Computed values

bare amorphous InGaZnO₄ substrate, Cl atom (bonded to B) of intact adsorbed BCl3, adsorbed at a surface density of 0.86 × 10¹⁴ per cm² by r²SCAN on r²SCAN+rVV10 geometries (remark: one small patch, and a learned potential made the glass; partly dissociated, with a bond stretched by over 18%; at best metastable, as a reacted form is lower) => Bader charge of Cl (ground state) -0.71 e, Bader charge of Cl (with the core hole, counting its charge) 0.06 e, adsorbate's gain of Bader electrons with the core hole (which overstates the charge transfer) 0.16
Al-substituted 3C-SiC (F-43m, 1.56% of the C sublattice, dopant concentration 7.6×10²⁰ cm⁻³), periodic dopants in charge state q = 0, undoped lattice parameters from r2SCAN, w/o SOC by TASK on r²SCAN geometries (remark: not checked against measurements) => shift on doping of the lowest level into which the valence band edge splits (majority spin) -0.123 eV, spectral weight of the lowest level into which the valence band edge splits (majority spin) 85 %, shift on doping of the second-lowest level into which the valence band edge splits (majority spin) 1.254 eV, spectral weight of the second-lowest level into which the valence band edge splits (majority spin) 12 %
bare Si(001)-2×1, band of the bend of GeH bonded to three Si (2 modes per cell) at the reacting site after the step AsH3(g) → AsH2* + H* (at the two atoms of one dimer (bare Si and bare Ge)), cell covering 2.4 square nanometres by rev-vdW-DF2 (remark: the product may have lower forms) => harmonic wavenumber (intensity-weighted mean) 543 cm-1
Rh (fcc) sigma-3 (112)[11̄0] symmetric tilt grain boundary containing Mo, one segregated atom for every 0.71 nm² of boundary by GGA-PBEsol (remark: only its sign in r2SCAN was checked against measurements) => Rice-Wang change in the work of separation per solute atom (negative if embrittling) (solute left where the cleavage finds it) 0.19 eV
process e⁻ + HfCl(OH)₃ → HfCl(OH)₂ + OH⁻ (dissociative attachment, gas phase) by CCSD(T)//ωB97X-D3(BJ) (remark: not checked against measurements) => thermochemical threshold energy at 0 K 3.93 eV
N on O's site in amorphous In-Zn oxide (In:Zn = 5:1), at an O site originally bonded to In at 2.06 Å, In at 2.13 Å, In at 2.24 Å, Fermi level at the conduction band minimum, against ½N2 and ½O2 by r²SCAN (remark: a learned potential made the glass; not checked against measurements, and a related check on crystals missed; a single hole may be bound too weakly; one site in one model) => formation energy (charge 0) 4.38 eV
MoP (P6̄m2, no. 187), free-standing 0.95 nm diameter [2-1-10] nanowire, longitudinal transport at 300 K, one 16-atom Mo₈P₈ unit per period, from projections onto atom-centered spheres by r²SCAN (remark: magnetic here, unlike the bulk, perhaps spuriously) => share of the ballistic conductance (on the undercoordinated atoms) 64.0 %
rutile-type TiO₂ with 2 substitutional Bi on the Ti sublattice and 1 vacancy on the O sublattice per 12-formula-unit cell, most stable of the arrangements considered, mechanically free, symmetry Pm by r²SCAN+rVV10 (remark: not checked against measurements; the rutile cell is partly reconstructed; the rutile cell can't hold a distortion that may lower it; its symmetry isn't settled) => share of O in the valence band edge 0.67, share of Bi in the valence band edge 0.23, share of Ti in the valence band edge 0.10, share of Ti in the conduction band edge 0.89, share of O in the conduction band edge 0.08
gas-phase dissociation Y(OMe) → Y + OCH3 by ωB97M-V//ωB97X-D3(BJ) (remark: not checked against measurements; an atom's spin-orbit lowering may be too small) => bond dissociation energy at 0 K 5.06 eV
Al–F bond cleavage in Al(N(CH₃)₂)3F* to give Al(N(CH₃)₂)3* and F* on the Al-terminated (110) surface of Al₃Ta by harmonic transition-state theory on optB88-vdW//rev-vdW-DF2 (remark: the same calculation in rev-vdW-DF2 missed its lab check on barriers) => log10 of the forward rate constant in s⁻¹ (200 °C) 8.2, log10 of the forward rate constant in s⁻¹ (300 °C) 9.2, log10 of the forward rate constant in s⁻¹ (400 °C) 9.9, log10 of the backward rate constant in s⁻¹ (300 °C, per site at unit coverages) 7.5
amorphous indium gallium zinc oxide with an atomic ratio of In:Ga:Zn = 1:3:6, Zn atom (neighbours O at 1.91, 1.91 and 2.06 Å; nearest metal Ga at 2.88 Å; 1.98 Å from the defect) at an O vacancy (charge +1; the missing O was bonded to 1 In, 1 Ga and 2 Zn; nearest metals Ga at 1.9 Å, Zn at 2.0 Å, Zn at 2.3 Å, In at 2.8 Å and Ga at 3.5 Å) by r²SCAN (remark: not checked against measurements; a learned potential made the glass; the isotropic part lacks core polarization; this form is never the stable one in HSE06) => isotropic ⁶⁷Zn hyperfine coupling 151 MHz, principal ⁶⁷Zn hyperfine value (smallest in size) 141 MHz, principal ⁶⁷Zn hyperfine value (middle in size) 145 MHz, principal ⁶⁷Zn hyperfine value (largest in size) 165 MHz
amorphous SiO2 with 4.1 OH per nm², band of the torsion of OH bonded to Si (one mode per cell) at the reacting site before the step O-H* + O-Hf(C5H5)(NMe2)2* → (O)2Hf(C5H5)(NMe2)* + HNMe2 (earlier: HfCp(NMe2)3 binds at O-H and loses NMe2 as HNMe2), 1.5 nm² cell by r²SCAN+rVV10 (remark: not checked against measurements; one small patch, and a learned potential made the glass) => infrared intensity (per cell, field normal to the surface) 1.0 km/mol
H-passivated Ge(100)-2×1 with each dimer atom bonded to one H, SiH3Cl adsorbed, cell footprint 1.28 nm² by r²SCAN+rVV10 => shortest distance from the molecule's Si to the surface's H 2.75 Å
gaseous SnH2(NH3)⁺, doublet, cation of: amminedihydridotin by ωB97X-D3(BJ) => Sn-H distance (center to ligand) 1.702 Å, Sn-N distance 2.251 Å, H-Sn-H angle 118 degrees, H-Sn-N angle 97 degrees
C interstitial at the asymmetric 22° (10 9̄ 1̄ 7)/(5 1̄1 6 7) grain boundary in hcp Ru, ML-potential energy ranking 74 of 101 (1 = lowest energy), solute loading 0.84 atoms per nm² by PBEsol + Landauer transport (remark: the same calculation in r2SCAN missed its lab check on pure metals' clean boundaries) => specific resistance added to the clean boundary's 0.015 fΩ m², specific resistance 0.683 fΩ m², mean electron reflection probability (incident from the (10 -9 -1 7) grain) 51.3 %, mean electron reflection probability (incident from the (5 -11 6 7) grain) 52.5 %, Landauer conductance per area 0.7601 ×10¹⁵ S/m²
fluorine at the coincidence-lattice interface between Rh(111) and the N-terminated (0001̄) face of wurtzite-structure AlN, interfacial solute density of one atom per 0.75 nm², 4:3 surface cells in coincidence at 30°, AlN side strained by -0.1% and -0.1% by GGA-PBEsol (remark: not checked against measurements; an idealized interface, with no sites tried inside the AlN) => segregation energy from a substitutional site in bulk Rh (negative if bound) (most stable site) -1.75 eV
wurtzite AlN (P6₃mc, no. 186), nitrogen self-interstitial paired with a boron dopant on an aluminum site, minimum-energy configuration at every charge state by HSE (remark: not checked against measurements) => change in formation energy at a hydrostatic volume change of -1.5% (charge 0) 1 meV, change in formation energy at a hydrostatic volume change of +1.5% (charge 0) -1 meV, change in formation energy at -2% biaxial strain in the (001) plane (charge 0) 96 meV, change in formation energy at +2% biaxial strain in the (001) plane (charge 0) -140 meV, change in formation energy at -1% strain under uniaxial stress along [100] in the most favourable orientation (charge 0) -79 meV, change in formation energy at +1% strain under uniaxial stress along [100] in the most favourable orientation (charge 0) -73 meV
pristine (100) surface of TiN, reaction [C2H6N]* + Mo(PhEt)2 → [C2H6N]Mo(PhEt)* + PhEt (Mo(PhEt)2 = bis(ethylbenzene)molybdenum) at a full inhibitor layer of bis(dimethylamino)dimethylsilane (bound by SiMe2(NMe2)2 → SiC4H12N* + C2H6N*; 1.1 per nm²), less one molecule per cell,, cell footprint 1.78 nm² by rev-vdW-DF2//r²SCAN+rVV10 (remark: not checked against measurements; a structure isn't fully relaxed; from a constrained structure, not a true saddle; its electronic state is in doubt; the true top may be higher) => transition-state energy (relative to the separated reactants) 1.47 eV
polar orthorhombic (space group No. 29) ZrO₂ with Ge on 6.25% of cation sites and uncompensated V_O on 1.56% of the O sublattice, mechanically free, single Zr₃₀Ge₂O₆₃ SQS, monodomain, long axis as 1, polarization as 3, sign of P taken from the fluorite reference by GGA-PBEsol (remark: not checked against measurements) => piezoelectric constant d33 -3.4 pm/V, piezoelectric constant d31 -2.7 pm/V, piezoelectric constant d32 -3.1 pm/V, piezoelectric constant d15 -9.9 pm/V, piezoelectric constant d24 12.8 pm/V, piezoelectric constant d33,f of a clamped film (along c) -5.27 pm/V
amorphous In-Ga-Zn oxide (In:Ga:Zn = 4:2:3), O atom (bonded to 1 In and 2 Ga; 2.65 Å from the defect) at interstitial H (charge -1; as H on metal; nearest metals In at 1.8 Å, Ga at 2.3 Å, Ga at 2.7 Å, Zn at 2.8 Å and Zn at 3.0 Å) by HSE06 on r²SCAN geometries (remark: such values missed their lab check; a learned potential made the glass; usually not the lowest form at this charge) => quadrupole coupling C_Q of ¹⁷O 6.74 MHz
dissociation of adsorbed AlH(CH₃)Br into adsorbed Al(CH₃)Br and an adsorbed H atom on Al-terminated γ-TiAl(110) by rev-vdW-DF2 => Al-H distance in the transition state (breaking bond) 2.03 Å, magnitude of the transition state's imaginary frequency (rigid slab) 261 cm-1, net Bader charge on the adsorbate in the transition state -1.14 e, zero-point correction to the forward barrier -0.07 eV
Ru₂P (Pnma, no. 62), r2SCAN-optimized geometry with lattice parameters b < a < c by HSE => mean Fermi velocity 3.13 ×10⁵ m/s
the gas-phase dissociative ionization e⁻ + ZnH(OiPr) → Zn(OiPr) + H⁺ + 2 e⁻ by r²SCAN-D4//ωB97X-D3(BJ) (remark: not checked against measurements) => thermochemical threshold energy at 0 K 16.96 eV
anatase TiO2 with 2 La for Ti and 2 Cl for O in 8 formula units, lowest arrangement found, stress-free, space group P-1, the ideal anatase cell's axes a ≤ b by LDA (remark: the same calculation in PBEsol on the r2SCAN+rVV10 structure missed its lab check; the anatase cell is probably only metastable; the anatase cell is partly reconstructed) => optical permittivity along a 5.24, optical permittivity along b 5.08, optical permittivity along c 5.22